First-principles data

HISS gives the F_O defect in a-In-Ga-Zn-O with a cation ratio of In:Ga:Zn = 3:1:1 (remark: a learned potential made the glass; not checked against measurements; the sites that gave a value needn't be typical; some of the neutral vacancies are shallow in r2SCAN, and may ionise in a larger cell) a standard deviation over sites of the Fermi level, counted upwards from the conduction band minimum, at which the ion takes two electrons and parts into a neutral O vacancy and a distant ion (charge +1) of 0.38 eV.